## SrAg2S2 in I4/mmm
PBEsol results
remark: doubtful
harmonic mean of the directional hole effective masses: 0.574 m0